Computed values

β-Si<sub>3</sub>N<sub>4</sub>(0001) (NH<sub>2</sub>: 6.0 nm⁻², NH: 6.0 nm⁻²), band of the symmetric Si-H stretch of SiH2 bonded to I and N (one mode per cell) at the reacting site after the step N-H* + SiH2I2 → N-SiH2I* + HI, supercell cross-section 1.5 nm² by rev-vdW-DF2 (remark: not checked against measurements; the product may have lower forms) → infrared intensity per cell for polarization perpendicular to the surface 11 km/mol
OH-terminated α-cristobalite SiO<sub>2</sub>(101) with 4.9 single Si-OH groups per nm², band of the bend of OH bonded to Si (the 3rd highest in wavenumber of 3 such; 3 modes per cell) at the reacting site before the step Hf-O-H* + ZrCl4 → Hf-O-ZrCl3* + HCl (earlier: HfCl4 binds at O-H and loses Cl as HCl, then H2O replaces the grafted group's Cl with OH, releasing HCl (three times)), supercell cross-section 1.6 nm² by PBEsol (remark: not checked against measurements; less sure, as it couples to atoms that were held) → infrared intensity per cell for polarization perpendicular to the surface 110 km/mol
(2×1) reconstruction of clean Si(001), band of the rock of SiH2 bonded to Si (mixed with the wag of SiH2 bonded to Si; one mode per cell) at the reacting site after the step Si2H6(g) → Si2H5* + H* (at the two atoms of one dimer (bare Si and bare Ge)), supercell cross-section 2.4 nm² by r2SCAN+rVV10 (remark: not checked against measurements; this method's intensities are noisy on Si and Ge, and weak ones by twofold or more; the product may have lower forms) → infrared intensity per cell for polarization perpendicular to the surface 12 km/mol
amorphous Si<sub>2</sub>N<sub>2</sub>O surface terminated with 1.7 NH<sub>2</sub>, 3.4 OH and 3.4 NH groups per nm², band of the O-H stretch of OH bonded to Si (the higher in wavenumber of 2 such; one mode per cell), supercell cross-section 1.2 nm² by PBEsol (remark: not checked against measurements; one small patch, and a learned potential made the glass; rough, from few k-points) → IR intensity per cell summed over both in-plane directions 210 km/mol
amorphous HfO<sub>2</sub> with 6.7 OH/nm², band of the bend of OH bonded to two Hf (the highest in wavenumber of 5 such; one mode per cell), supercell cross-section 1.2 nm² by PBEsol (remark: not checked against measurements; one small patch, and a learned potential made the glass; rough, from few k-points) → IR intensity per cell summed over both in-plane directions 190 km/mol
Ge(100)-(2×1):H with one H bonded to each Ge of every dimer, band of the antisymmetric deformation of CH3 bonded to N (4 modes per cell) at the reacting site after the step Ge-H* + SiMe3(NMe2) → Ge-NMe2* + SiHMe3, supercell cross-section 1.3 nm² by PBEsol (remark: not checked against measurements; the product may have lower forms) → infrared intensity per cell for polarization perpendicular to the surface 6.4 km/mol
surface-hydroxylated α-Al<sub>2</sub>O<sub>3</sub>(0001) with bridge-bonded OH at an areal density of 15.3 nm⁻², band of the O-H stretch of OH bonded to two Al (the lower in wavenumber of 2 such; one mode per cell) at the reacting site before the step O-H* + SiCl4 → O-SiCl3* + HCl, supercell cross-section 1.4 nm² by r2SCAN+rVV10 (remark: not checked against measurements) → infrared intensity per cell for polarization perpendicular to the surface 7.1 km/mol